DFT results

Calculations on BaZnSnSi2 (space group I-4m2) with DFT-LDA (remark: doubtful: it includes the strain energy of another functional's geometry) yield a formation energy of -0.19 eV/atom. With r2SCAN meta-GGA, we obtain for CMo₂Si₂Sr (space group P4/mmm, no. 123) a formation energy of -0.33 eV/atom. With HSE06 hybrid DFT, we obtain for Au2InSn3 (space group P-4m2) a formation energy of -0.11 eV/atom. With LAK, we obtain for CaIn₂Te₄ (space group Cccm, no. 66) (remark: doubtful: it includes the strain energy of another functional's geometry) a formation energy of -0.77 eV/atom.